Compound, Symmetry, Theory, Remark, Relative total energy (Pna21 phase taken as zero) [meV/atom]
CaS2 (calcium disulphide), No. 205, OFR2, doubtful: it includes the strain energy of another functional's geometry, 2.44